{"compound": "Si5C", "space_group": "P-6m2", "system": "neutral Si vacancy (site 4 of 5), 36-atom cell", "method": "PBEsol", "density of states within about 0.4 eV of the Fermi level [states/eV per atom]": 0.196}
{"compound": "R-Nb2O5", "space_group": "No. 12", "system": "(100)-oriented surface, 19.4 Å thin film", "method": "HSE06@PBE", "ionization energy [eV]": 7.06, "experiment": "Nb2O5 (phase not stated): ionisation energy 7.79 eV"}